Calculated properties

When the gas-phase dissociative ionization e⁻ + Ni(CO)2(SMe2) → Ni(CO)2⁺ + Me2S + 2 e⁻ is calculated with B2GP-PLYP-D3(BJ)//ωB97X-D3(BJ) (remark: not checked against measurements; the double hybrid and the other functionals disagree), the thermochemical threshold energy at 0 K is 10.47 eV.